First-principles data

trigonal GaAl3N2As2 (P3m1, No. 156), cell parameters taken from GaAl3N2P2 by PBEsol → density of states within about 0.2 eV of the Fermi level 0.086 states/eV per atom